First-principles data

HgZn₅Se₆ in #1, neutral mercury-on-zinc antisite defect (site 1 of 5), 24-atom cell by r²SCAN -> mean outward NN displacement Δr around the defect 0.158 Å, largest displacement of a host atom 0.204 Å
Ba₄Rh₂AuZn in #187, neutral gold vacancy, 32-atom cell by r²SCAN -> mean outward NN displacement Δr around the defect -0.999 Å, largest displacement of a host atom 0.999 Å
LuFe₄Al₈ in #139, neutral iron vacancy, 26-atom cell by r²SCAN -> mean outward NN displacement Δr around the defect 0.004 Å, largest displacement of a host atom 0.053 Å
CrMnSb2O8 in Cmmm, neutral Cr-on-Sb antisite, 24-atom cell by r²SCAN (remark: not the ground state) -> mean outward NN displacement Δr around the defect 0.005 Å, largest displacement of a host atom 0.076 Å
VW2CN2 in P3m1, neutral C vacancy, 24-atom cell by r²SCAN -> mean outward NN displacement Δr around the defect 0.010 Å, largest displacement of a host atom 0.079 Å
ScZrTaO₆ in #102, neutral tantalum vacancy, 36-atom cell by r²SCAN -> mean outward NN displacement Δr around the defect 0.282 Å, largest displacement of a host atom 0.842 Å
Sc₄AuSeS₂ in #10, neutral gold vacancy, 32-atom cell by r²SCAN -> mean outward NN displacement Δr around the defect -0.031 Å, largest displacement of a host atom 0.043 Å
InGa₂AlAs₄ in #6, neutral arsenic vacancy (next to 2 Al, 1 Ga and 1 In), 32-atom cell by r²SCAN -> mean outward NN displacement Δr around the defect -0.125 Å, largest displacement of a host atom 1.000 Å
Hf₃RhCo₂ in #123, neutral cobalt-on-hafnium antisite defect (8-fold site), 24-atom cell by r²SCAN -> mean outward NN displacement Δr around the defect 0.015 Å, largest displacement of a host atom 0.161 Å
Ba₂MgAu₄Ge₃ in #115, neutral magnesium-on-gold antisite defect (site 3 of 3), 30-atom cell by r²SCAN -> mean outward NN displacement Δr around the defect 0.158 Å, largest displacement of a host atom 0.306 Å
Sc₃NbPd₁₂ in #123, neutral scandium vacancy (site 1 of 2), 32-atom cell by r²SCAN -> mean outward NN displacement Δr around the defect -0.037 Å, largest displacement of a host atom 0.117 Å
Cs₂ZnSi in #63, neutral silicon vacancy, 32-atom cell by r²SCAN -> mean outward NN displacement Δr around the defect -0.231 Å, largest displacement of a host atom 0.464 Å
Sc₃Ge₂ in #148, neutral scandium vacancy (13-fold site), 30-atom cell by r²SCAN -> mean outward NN displacement Δr around the defect -0.061 Å, largest displacement of a host atom 0.557 Å
BaIrPtGa₂ in #129, neutral gallium vacancy (5-fold site), 30-atom cell by r²SCAN -> mean outward NN displacement Δr around the defect -0.062 Å, largest displacement of a host atom 0.503 Å
V₄C₂PS in #187, neutral sulfur vacancy, 32-atom cell by r²SCAN -> mean outward NN displacement Δr around the defect 0.034 Å, largest displacement of a host atom 0.065 Å
MoRu₇Co₂ in #8, neutral cobalt vacancy (site 1 of 2), 30-atom cell by r²SCAN -> mean outward NN displacement Δr around the defect 0.007 Å, largest displacement of a host atom 0.054 Å
ZrSnS₂Te₂ in #164, neutral tellurium vacancy, 24-atom cell by r2SCAN+D3(BJ) -> mean outward NN displacement Δr around the defect -0.090 Å, largest displacement of a host atom 0.615 Å
HfCoIn₅ in #123, neutral cobalt-on-indium antisite defect (12-fold site), 28-atom cell by r²SCAN -> mean outward NN displacement Δr around the defect -0.091 Å, largest displacement of a host atom 0.139 Å
Cd₃ZnSn₂O₈ in #44, neutral zinc-on-cadmium antisite defect (4-fold site), 28-atom cell by r²SCAN -> mean outward NN displacement Δr around the defect -0.126 Å, largest displacement of a host atom 0.135 Å
Ga₃Al₄P₆As in #160, neutral gallium vacancy (next to 3 As and 1 P), 56-atom cell by r²SCAN -> mean outward NN displacement Δr around the defect -0.106 Å, largest displacement of a host atom 0.156 Å
Li₁₄MnCuO₉ in #143, neutral lithium vacancy (site 3 of 6), 25-atom cell by PBEsol (remark: doubtful: the result may have an error that comes from the set-up or the analysis) -> mean outward NN displacement Δr around the defect 0.177 Å
LaSc₂NO₂ in #164, neutral nitrogen vacancy, 24-atom cell by r²SCAN -> mean outward NN displacement Δr around the defect 0.068 Å, largest displacement of a host atom 0.068 Å
Ba₂SrCaO₄ in #10, neutral calcium vacancy, 32-atom cell by r²SCAN -> mean outward NN displacement Δr around the defect 0.373 Å, largest displacement of a host atom 0.379 Å
Mo₂Cr₃Fe in #166, neutral chromium vacancy, 24-atom cell by PBEsol -> mean outward NN displacement Δr around the defect -0.166 Å, largest displacement of a host atom 0.201 Å
RbTlZn₂Sb₂ in #164, neutral rubidium vacancy, 24-atom cell by r²SCAN -> mean outward NN displacement Δr around the defect -0.006 Å, largest displacement of a host atom 0.069 Å
Zr8Ge2C3N3 in P-3m1, neutral Ge vacancy, 48-atom cell by r²SCAN -> mean outward NN displacement Δr around the defect -0.040 Å, largest displacement of a host atom 0.088 Å
KNaMg₂P₂ in #99, neutral phosphorus vacancy (site 1 of 2), 24-atom cell by r²SCAN -> mean outward NN displacement Δr around the defect -0.059 Å, largest displacement of a host atom 0.297 Å
Pd7AgSe2 in I4/mmm, neutral Pd vacancy (11-fold site), 30-atom cell by r²SCAN -> mean outward NN displacement Δr around the defect -0.030 Å, largest displacement of a host atom 0.208 Å
InAlAsSb in #8, neutral arsenic vacancy (site 3 of 4), 32-atom cell by r²SCAN -> mean outward NN displacement Δr around the defect -0.220 Å, largest displacement of a host atom 1.608 Å
CaPtPb2O6 in Cmmm, neutral Ca-on-Pb antisite, 30-atom cell by r²SCAN -> mean outward NN displacement Δr around the defect 0.116 Å, largest displacement of a host atom 0.138 Å
NiAl2O4 in Imma, neutral Ni-on-Al antisite (6-fold site), 28-atom cell by r²SCAN -> mean outward NN displacement Δr around the defect 0.104 Å, largest displacement of a host atom 0.157 Å
Ba₂MgCu₃As₄ in #115, neutral copper vacancy (4-fold site), 30-atom cell by r²SCAN -> mean outward NN displacement Δr around the defect 0.129 Å, largest displacement of a host atom 0.137 Å